[r2SCAN+rVV10] Ca2(O2)F2 (space group P-3m1, No. 164): E_form = -3.16 eV/atom
[harmonic phonons (r2SCAN+U, with PBEsol+U's Born charges)] ErCu3FeTi3O12 (space group R-3), element: Er: softest zone-centre optic mode frequency (r²SCAN+U, negative when imaginary) = 26 cm⁻¹, max. phonon frequency at q = 0 (r2SCAN+U, without NAC) = 741 cm⁻¹, lowest phonon frequency at cell-doubling wave vectors (r2SCAN+U, negative if imaginary) = 35 cm⁻¹, frequency of the most unstable phonon mode from r²SCAN+U (negative, or 0 if all modes are stable) = 0 cm⁻¹, highest r2SCAN+U phonon frequency = 763 cm⁻¹, average phonon frequency (r2SCAN+U) = 357 cm⁻¹
[r2SCAN+U] Ba6HgMn4O15 (space group R32): cell volume per atom = 14.7 Å3/atom
[DFT (r2SCAN)] MgCdP4 (space group Pc), (001) surface: surface energy σ = 0.52 J/m2